Calculated properties

## calcium hafnium vanadium oxide (Ca$_{2}$HfVO$_{6}$) (No. 14)
r2SCAN+U results
rms vibrational amplitude of Ca in the a direction at 298 K: 0.083 angstrom
√⟨u_b²⟩ of Ca at 298 K: 0.082 angstrom
rms vibrational amplitude of calcium in the c direction at 298 K: 0.084 angstrom
rms vibrational amplitude of Hf in the a direction at 298 K: 0.060 angstrom
√⟨u_b²⟩ of Hf at 298 K: 0.055 angstrom
rms vibrational amplitude of hafnium in the c direction at 298 K: 0.057 angstrom

## Bi$_{2}$Te$_{2}$S (No. 160)
r2SCAN+rVV10 results
rms vibrational amplitude of bismuth in the c direction at 298 K: 0.134 angstrom
rms displacement of Bi perpendicular to c at 298 K: 0.110 angstrom
rms vibrational amplitude of tellurium in the c direction at 298 K: 0.116 angstrom
rms displacement of Te perpendicular to c at 298 K: 0.100 angstrom
rms vibrational amplitude of sulfur in the c direction at 298 K: 0.123 angstrom
rms displacement of S perpendicular to c at 298 K: 0.107 angstrom

## orthorhombic BaNi$_{2}$P$_{4}$
DFT (r2SCAN) results
rms vibrational amplitude of Ba in the a direction at 298 K: 0.072 angstrom
√⟨u_b²⟩ of Ba at 298 K: 0.094 angstrom
rms vibrational amplitude of barium in the c direction at 298 K: 0.115 angstrom
rms vibrational amplitude of Ni in the a direction at 298 K: 0.082 angstrom
√⟨u_b²⟩ of Ni at 298 K: 0.075 angstrom
rms vibrational amplitude of nickel in the c direction at 298 K: 0.070 angstrom

## magnesium zinc nitride (Mg$_{2}$ZnN$_{2}$) (No. 139)
DFT (r2SCAN) results
rms vibrational amplitude of magnesium in the c direction at 298 K: 0.070 angstrom
rms displacement of Mg perpendicular to c at 298 K: 0.076 angstrom
rms vibrational amplitude of zinc in the c direction at 298 K: 0.061 angstrom
rms displacement of Zn perpendicular to c at 298 K: 0.091 angstrom
rms vibrational amplitude of nitrogen in the c direction at 298 K: 0.068 angstrom
rms displacement of N perpendicular to c at 298 K: 0.078 angstrom

## Y2MgZrO6 (P21/c)
DFT (r2SCAN) results
rms vibrational amplitude of Y in the a direction at 298 K: 0.071 angstrom
√⟨u_b²⟩ of Y at 298 K: 0.064 angstrom
rms vibrational amplitude of yttrium in the c direction at 298 K: 0.079 angstrom
rms vibrational amplitude of Mg in the a direction at 298 K: 0.070 angstrom
√⟨u_b²⟩ of Mg at 298 K: 0.067 angstrom
rms vibrational amplitude of magnesium in the c direction at 298 K: 0.069 angstrom

## Mg2(PO4)(OH) (Pnma)
DFT (r2SCAN) results
rms vibrational amplitude of P in the a direction at 298 K: 0.064 angstrom
√⟨u_b²⟩ of P at 298 K: 0.067 angstrom
rms vibrational amplitude of phosphorus in the c direction at 298 K: 0.063 angstrom
rms vibrational amplitude of O in the a direction at 298 K: 0.086 angstrom
√⟨u_b²⟩ of O at 298 K: 0.094 angstrom
rms vibrational amplitude of oxygen in the c direction at 298 K: 0.092 angstrom

## alpha-FeSO$_{4}$
r2SCAN+U results
rms vibrational amplitude of O in the a direction at 298 K: 0.095 angstrom
√⟨u_b²⟩ of O at 298 K: 0.097 angstrom
rms vibrational amplitude of oxygen in the c direction at 298 K: 0.097 angstrom

## barium zinc tin oxide (BaZn$_{2}$Sn$_{2}$O$_{7}$) (No. 139)
DFT (r2SCAN) results
rms vibrational amplitude of oxygen in the c direction at 298 K: 0.096 angstrom
rms displacement of O perpendicular to c at 298 K: 0.087 angstrom